Simulation summary

According to rev-vdW-DF2, Si2H6 adsorbed on Si-terminated CoSi2(111) precovered with 3.6 CO per nm² (1.12 nm² cell) has a net atoms-in-molecules (AIM) charge of the adsorbate of 0.01 e, an adsorption-induced work function change of -0.16 eV and a highest-frequency harmonic mode of the adsorbate of 2171 cm⁻¹.
At the r2SCAN+rVV10 level, atomic N adsorbed on hydroxylated α-Al2O3(0001), with 15.3 bridging OH per nm² (areal density of adsorbates: 0.73 nm⁻²) (remark: at best metastable, as a reacted form is lower in r2SCAN+rVV10) shows a net QTAIM charge of the adsorbate of -0.02 e, a vacuum-level change caused by the adsorbate of 0.07 eV and an adsorbate spin magnetic moment from Hirshfeld partitioning (absolute value) of 2.90 μ_B.
According to rev-vdW-DF2, adsorbed IrF on Ir(111) with preadsorbed C at 3.9 atoms/nm² (surface cell area 1.03 nm²) (remark: the search may have missed a lower arrangement of the layer) has a net atoms-in-molecules (AIM) charge of the adsorbate of 0.05 e, an adsorption-induced work function change of 0.26 eV and a highest-frequency harmonic mode of the adsorbate of 617 cm⁻¹.
According to rev-vdW-DF2, adsorbed [Ru(acac)(CO)] on the (0001) surface of ruthenium (acac: acetylacetonate) has a net atoms-in-molecules (AIM) charge of the adsorbate of -0.34 e, a work-function difference between the surface with and without the adsorbate, one adsorbate per 1.59 nm² of -0.80 eV and a highest-frequency harmonic mode of the adsorbate of 3120 cm⁻¹.
According to rev-vdW-DF2, adsorbed CN on Mo(110) with preadsorbed O at 10.7 atoms/nm² (surface cell area 1.12 nm²) (remark: the layer has a lower arrangement that the search missed) has a net atoms-in-molecules (AIM) charge of the adsorbate of -1.10 e, an adsorption-induced work function change of 0.22 eV and a highest-frequency harmonic mode of the adsorbate of 1540 cm⁻¹.
According to r2SCAN+rVV10, AlCl₃ adsorbed on bare rutile-phase GeO₂(110) (non-dissociative adsorption, θ = 0.93 nm⁻²) has a net QTAIM charge of the adsorbate of 0.41 e and a vacuum-level change caused by the adsorbate of 0.39 eV.
At the rev-vdW-DF2 level, Hf(HCl)(NH2)Cl2 adsorbed on Hf/N-terminated HfN(100) (remark: the program warned about an electronic state) shows a net atoms-in-molecules (AIM) charge of the adsorbate of -0.53 e, a work-function difference between the surface with and without the adsorbate, one adsorbate per 1.03 nm² of -0.02 eV and a highest-frequency harmonic mode of the adsorbate of 3405 cm⁻¹.
At the rev-vdW-DF2 level, SiH2CH3 adsorbed on Ni-terminated δ-Ni2Si(100) (axes b < a < c) shows a net atoms-in-molecules (AIM) charge of the adsorbate of 0.18 e, a work-function difference between the surface with and without the adsorbate, one adsorbate per 1.05 nm² of -0.31 eV and a highest-frequency harmonic mode of the adsorbate of 3029 cm⁻¹.
At the rev-vdW-DF2 level, HCl* on Si-terminated tetragonal MoSi₂(112) precovered with 7.3 Si*/nm² (surface cell area 1.24 nm²) (remark: the search may have missed a lower arrangement of the layer) shows a net atoms-in-molecules (AIM) charge of the adsorbate of -0.15 e, an adsorption-induced work function change of 0.17 eV and a highest-frequency harmonic mode of the adsorbate of 1795 cm⁻¹.
At the r2SCAN+rVV10 level, NH₃ on clean β-Si₃N₄(101̄0) (non-dissociative adsorption, θ = 0.76 nm⁻²) shows a net QTAIM charge of the adsorbate of 0.06 e and a vacuum-level change caused by the adsorbate of -1.37 eV.
According to r2SCAN+rVV10, CO adsorbed on bare In0.5Ga0.5As(110) (coverage 0.69 per nm², intact) (remark: the alloy is an ordered stand-in) has a net QTAIM charge of the adsorbate of -0.05 e and a vacuum-level change caused by the adsorbate of -0.15 eV.
At the r2SCAN+rVV10 level, HfCp2Cl2 adsorbed on TiN(111), with a full layer of O in the places of the next N (non-dissociative adsorption, θ = 1.08 nm⁻²) (remark: an idealized termination; a bond of the surface opens) shows a net QTAIM charge of the adsorbate of 0.15 e and a work function change upon adsorption of -1.88 eV.